## BeMn3O4 (I-42m)
r2SCAN+U results
energy relative to competing phases: 58 meV atom⁻¹

## Cm6NiSb2 (P-6)
DFT-r2SCAN results
formation energy per atom: -0.56 eV atom⁻¹

## IrSbTe4 (P21/m)
r2SCAN+rVV10 results
calculated density: 7.31 g cm⁻³
energy relative to competing phases: 147 meV atom⁻¹
crystal binding energy relative to isolated atoms: 3.50 eV atom⁻¹
N(E_F): 0.07 per eV per atom

## HfCO4 (P1)
r2SCAN+rVV10 results
calculated density: 5.63 g cm⁻³
energy relative to competing phases: 41 meV atom⁻¹
crystal binding energy relative to isolated atoms: 6.88 eV atom⁻¹